Simulation summary

1. rhombohedral CsIO3 in R3m, fixed RbIO3 cell: HSE ⟨d_NN⟩ (Cs site, 12-fold coordination) 3.258 Å